BrCPr2 in P63/mmc / DFT-r2SCAN / plasma frequency 3.34 eV / rms Fermi velocity 5.16 ×10⁵ m/s / resistivity times mean free path 23.1 ×10⁻¹⁶ Ω m² / lowest plasma frequency 0.48 eV / highest plasma frequency 4.08 eV / resistivity times mean free path along best axis 15.5 ×10⁻¹⁶ Ω m²
MoRh2Zn2 in Cmmm / DFT-r2SCAN / plasma frequency 5.56 eV / rms Fermi velocity 6.04 ×10⁵ m/s / resistivity times mean free path 10.1 ×10⁻¹⁶ Ω m² / lowest plasma frequency 5.10 eV / highest plasma frequency 5.92 eV / resistivity times mean free path along best axis 8.90 ×10⁻¹⁶ Ω m²
BaAu2 in I41/amd / DFT-r2SCAN / plasma frequency 3.52 eV / rms Fermi velocity 6.13 ×10⁵ m/s / resistivity times mean free path 26.0 ×10⁻¹⁶ Ω m² / lowest plasma frequency 2.77 eV / highest plasma frequency 4.67 eV / resistivity times mean free path along best axis 14.6 ×10⁻¹⁶ Ω m²
Ag5Al2Mg in I4/mmm / DFT-r2SCAN / plasma frequency 7.55 eV / rms Fermi velocity 12.7 ×10⁵ m/s / resistivity times mean free path 11.3 ×10⁻¹⁶ Ω m² / lowest plasma frequency 7.38 eV / highest plasma frequency 7.86 eV / resistivity times mean free path along best axis 10.5 ×10⁻¹⁶ Ω m²
Ni2S in Cmc21 / DFT-r2SCAN / plasma frequency 2.97 eV / rms Fermi velocity 2.73 ×10⁵ m/s / resistivity times mean free path 17.1 ×10⁻¹⁶ Ω m² / lowest plasma frequency 2.47 eV / highest plasma frequency 3.71 eV / resistivity times mean free path along best axis 11.8 ×10⁻¹⁶ Ω m²
Sb3Te in Pmm2 / r2SCAN+rVV10 / plasma frequency 7.43 eV / rms Fermi velocity 10.9 ×10⁵ m/s / resistivity times mean free path 10.6 ×10⁻¹⁶ Ω m² / lowest plasma frequency 6.25 eV / highest plasma frequency 8.62 eV / resistivity times mean free path along best axis 8.06 ×10⁻¹⁶ Ω m²
BCo2SiY in I4mm / DFT-r2SCAN / plasma frequency 4.75 eV / rms Fermi velocity 5.29 ×10⁵ m/s / resistivity times mean free path 12.0 ×10⁻¹⁶ Ω m² / lowest plasma frequency 3.85 eV / highest plasma frequency 6.18 eV / resistivity times mean free path along best axis 7.36 ×10⁻¹⁶ Ω m²
CuFe4Ni15 in P4/mmm / DFT-r2SCAN / plasma frequency 6.10 eV / rms Fermi velocity 5.06 ×10⁵ m/s / resistivity times mean free path 9.09 ×10⁻¹⁶ Ω m² / lowest plasma frequency 5.94 eV / highest plasma frequency 6.18 eV / resistivity times mean free path along best axis 8.24 ×10⁻¹⁶ Ω m²
Pd2Ag5 in C2/c / DFT-r2SCAN / plasma frequency 6.16 eV / rms Fermi velocity 9.34 ×10⁵ m/s / resistivity times mean free path 12.8 ×10⁻¹⁶ Ω m² / lowest plasma frequency 5.66 eV / highest plasma frequency 6.70 eV / resistivity times mean free path along best axis 11.6 ×10⁻¹⁶ Ω m²
AlAsBa2Sb in P21/m / r2SCAN+rVV10 / plasma frequency 2.29 eV / rms Fermi velocity 4.49 ×10⁵ m/s / resistivity times mean free path 44.2 ×10⁻¹⁶ Ω m² / lowest plasma frequency 0.96 eV / highest plasma frequency 3.67 eV / resistivity times mean free path along best axis 17.7 ×10⁻¹⁶ Ω m²
Co2Ni5Rh4 in C2/m / DFT-r2SCAN / plasma frequency 5.56 eV / rms Fermi velocity 4.20 ×10⁵ m/s / resistivity times mean free path 8.22 ×10⁻¹⁶ Ω m² / lowest plasma frequency 4.42 eV / highest plasma frequency 6.69 eV / resistivity times mean free path along best axis 5.42 ×10⁻¹⁶ Ω m²
CuGePt2 in Fmmm / DFT-r2SCAN / plasma frequency 4.88 eV / rms Fermi velocity 7.11 ×10⁵ m/s / resistivity times mean free path 15.5 ×10⁻¹⁶ Ω m² / lowest plasma frequency 4.37 eV / highest plasma frequency 5.64 eV / resistivity times mean free path along best axis 11.7 ×10⁻¹⁶ Ω m²